Computed values

single Sn atom on freestanding pristine monolayer MoTe$_{2}$ in the 1H phase, TS for passing through the sheet by r2SCAN+rVV10 (remark: the top is a crossing of two electronic states) → ΔE$_{def}$(sheet) 5.77 eV
oxygen vacancy near the HfSiO$_{4}$/Si(001) interface, 0.4 Å into the amorphous HfSiO4 from interface 1, the upper (001) face of Si against HfSiO4, at a site bonded to 1 Hf + 1 Si, Fermi level at the VBM of Si, against O2 molecules by HSE06 (remark: one site in one model; not checked against measurements) → defect formation energy in charge state +1 4.84 eV, defect formation energy in charge state 0 4.80 eV
RuAl/Hf$_{0.5}$Zr$_{0.5}$O$_{2}$/RuAl capacitor (polar Pca2_1 (001) film, (110) electrodes, short-circuited), 8 cation planes thick, ordered alloy, CsCl-type RuAl strained to fit the film, abrupt single-domain model, polarization counted from cubic fluorite, polarized from bottom to top, with one O moved from the film's outermost layer into the electrode at the top interface, one per 79 Å², neutral cell, planes counted from the interface that the polarization points away from by r2SCAN+rVV10 (remark: not checked against measurements) → g(E$_{F}$) for cation layer 7 0.0047 per eV per cation, g(E$_{F}$) for cation layer 8 0.095 per eV per cation
Mo(110) (clean surface), N atom (bonded to 3 C, and to Mo of the surface) of intact adsorbed NEt3, θ = 0.89 nm⁻² by r2SCAN+rVV10 → shortest N–C bond 1.49 Å, d$_{max}$(N–C) 1.50 Å, adsorbate–surface N–Mo bond length 2.50 Å, height above the topmost non-hydrogen atom of the adsorbate-free surface 2.6 Å
α-quartz SiO$_{2}$ [#154], O-site N, charge +1, C1 symmetry, atom: the defect's N, with 2 Si as neighbours by r²SCAN → highest local vibrational mode (LVM) frequency with only this atom allowed to move 819 cm^-1, middle principal Einstein frequency of the atom with the rest of the lattice held fixed 357 cm^-1, ν̃_E (softest axis, all other atoms fixed) 309 cm^-1
O-site F in amorphous In-Zn mixed oxide ([In]:[Zn] = 1:5), site: O, original bond lengths: O–Zn 1.98 and 2.01 Å, O–In 2.16 and 2.23 Å by HSE06 (relaxed in HSE06) (remark: a learned potential made the glass; not checked against measurements; one site in one model) → energy of the oxygen vacancy filling reaction with half a molecule of F$_{2}$ (defect charge 0 unfilled and +1 filled, Fermi level at the conduction band minimum, negative if favoured) -4.62 eV, energy of the oxygen vacancy filling reaction with half a molecule of F$_{2}$ (defect charge +2 unfilled and +1 filled, Fermi level at the conduction band minimum, negative if favoured) -4.75 eV
Si [#227], Cr_i at the interstitial-type Frank partial, Burgers vector 1/3⟨111⟩, line along ⟨110⟩, fault plane (111), core structure: 5/7 ring, with every atom fourfold, one defect per 15.4 Å of line by HSE06 on r2SCAN geometries (remark: the same calculation in r2SCAN missed its lab check) → defect–dislocation interaction energy, attraction counted as positive, Fermi energy 0.19 eV above the valence band edge 0.49 eV, defect–dislocation interaction energy, attraction counted as positive, Fermi energy 0.8 eV above the valence band edge 0.71 eV
substitutional Cl on Si sites at the MoSi$_{2}$(110)/TaN(0001) interface (tetragonal MoSi$_{2}$, Ta-terminated WC-type TaN), solute occupying the most open Si site, one per 0.71 nm², surface cells matched 4:9, rotated by 0.1°, TaN strained 2.8% and 2.5% by r²SCAN (remark: not checked against measurements; an idealized interface, with no sites tried inside the TaN) → solute binding energy relative to a substitutional site in bulk MoSi$_{2}$, negative if bound -0.64 eV
reaction Ir(MeCp)(chd)* → Ir(chd)* + (MeCp)* on Ir(111) precovered with 1.2 (MeCp) per nm², 1.61 nm² cell, chd: 1,3-cyclohexadiene by harmonic transition-state theory on r2SCAN+rVV10//rev-vdW-DF2 (remark: the same calculation in rev-vdW-DF2 missed its lab check on clean surfaces' barriers; the path may rise further; only an estimate, as no saddle converged; may be too fast, as any rise to the separated fragments isn't counted) → 200 °C forward rate constant, log10(k/s⁻¹) 3.7, 300 °C forward rate constant, log10(k/s⁻¹) 5.0, 400 °C forward rate constant, log10(k/s⁻¹) 5.8
clean Si(001)-(2×1) surface with one C substituted just below the reaction site, reaction SiH3CH3(g) → SiH2CH3* + H* (dissociative adsorption) at the two atoms of one dimer (bare Si and bare Si), 2.36 nm² simulation cell by rev-vdW-DF2//r2SCAN+rVV10 (remark: not checked against measurements) → adsorption energy before reaction, E(adsorbed) − E(separated) -0.56 eV, reaction energy relative to the separated reactants -2.24 eV
polar orthorhombic (Pca21) Hf$_{0.5}$Zr$_{0.5}$O$_{2}$ with Te on 3.12% of the cation sites, zero stress, single Zr$_{16}$Hf$_{15}$TeO$_{64}$ SQS cell, homogeneous polarization switching with polar and spacer layers interchanged by HSE06 on r2SCAN+rVV10 geometries (remark: another path to the same state is lower) → computed VBM–CBM gap (at the transition state) 4.5 eV
germanium (100) surface in the 2×1 reconstruction with one fluorine atom at each end of every dimer, etch step F2(g) → F (on a further Ge and a further Ge) + F (on the site's neighbour Ge), with the surface's Ge-Ge parted (the first reaction of F2 near the Ge-Ge dimer bond of (*Ge)2(*GeF)GeF), lateral cell size: 1.28 nm² by HSE06-D3(BJ)//r2SCAN+rVV10 (remark: not checked against measurements) → E$_{ads}$ = E(surface + reactant) − E(surface) − E(reactant) -0.05 eV, reaction energy from separated reactants to product -5.28 eV